Computed values

When an In atom occupying a Ca lattice site in a sheet of CaTlBr₃ (sublattice concentration 1/6) is calculated with PBEsol, the ionization energy is 4.63 eV. When a (110) slab of MgSnN₂ in I4̄2d (3.4 Å thick film) is calculated with r2SCAN, the ionization energy is 5.52 eV. We ran HSE06 on a (100) slab of Sr₂ScO₃F in P4/nmm (6.0 Å thick film) and found that its ionization energy is 4.72 eV. When a (100) slab of Ba₂GaSnAs in P2₁/m (7.5 Å thick film) is calculated with HSE12s+SOC, the ionization energy is 3.07 eV.